Within HSE06@PBE, the (11-20) surface of Pb2SSe (R-3m) (8.5 Å film) is found to have an ionization energy of 5.00 eV.